Calculated properties

Calculations on a Ga atom (bonded to 4 O; 3.14 Å from the defect) at an O vacancy (charge +2; the missing O was bonded to 1 In, 1 Ga and 2 Zn; nearest metals Zn at 1.9 Å, Ga at 2.1 Å, Zn at 2.5 Å, In at 3.0 Å and Ga at 3.1 Å) in amorphous-phase InGaZnO4 with HSE06 on r2SCAN geometries (remark: such values missed their lab check; a learned potential made the glass) yield a ⁷¹Ga C_Q of -18.1 MHz.
Calculations on a Ga atom (bonded to 4 O; 2.46 Å from the defect) at an O vacancy holding two H (charge 0; as two H on metals; the missing O was bonded to 1 In and 2 Ga; nearest metals Ga at 2.1 Å, Ga at 2.4 Å, In at 2.5 Å, Ga at 2.9 Å and Ga at 3.3 Å) in amorphous InGaZnO_x (In/Ga/Zn molar ratio 1/4/1) with HSE06 on r2SCAN geometries (remark: such values missed their lab check; a learned potential made the glass) yield a ⁷¹Ga C_Q of 27.8 MHz.
With LAK on r2SCAN geometries, we obtain for a Ga atom (bonded to 5 O; 3.77 Å from the defect) at interstitial H (charge -1; as H on metal; nearest metals Ga at 1.5 Å, Ga at 2.0 Å, Ga at 3.2 Å, Zn at 3.3 Å and Ga at 3.6 Å) in a-GaZnO (Ga:Zn = 5:1) (remark: such values missed their lab check; a learned potential made the glass; usually not the lowest form at this charge; includes a lasting rearrangement of the glass; the sign means little, as η is near 1) a ⁷¹Ga C_Q of 12.2 MHz.
With r2SCAN, we obtain for a Ga atom (bonded to 4 O at 1.80 to 1.88 Å) (the higher in coupling of 2 such) in amorphous InGaZnO_x (In/Ga/Zn molar ratio 1/3/2) (defect-free quenched configuration #5) (remark: such values missed their lab check; a learned potential made the glass) a ⁷¹Ga C_Q of 17.3 MHz and an asymmetry ηQ of the quadrupole coupling tensor of 0.35.